First-principles data

With r2SCAN+rVV10, we obtain for the reaction O-Ni(C5H5)* + HCOOH → O-Ni(O2CH)* + CpH (co-reactant's ligand exchange; following O-H* + NiCp2 → O-Ni(C5H5)* + CpH; the grafted Ni is bonded to one O of the surface) on α-cristobalite SiO2(101) with single silanols (one OH per surface Si) at 4.9 per nm² (1.63 nm² cell) (remark: this method missed its lab check on barriers; a barrierless path may exist; a higher saddle may lie on the way; a spin crossing wasn't calculated) a barrier height referenced to the adsorbed state of 0.97 eV, an ETS relative to separated reactants of 0.04 eV and a reverse barrier from the adsorbed products of 0.75 eV.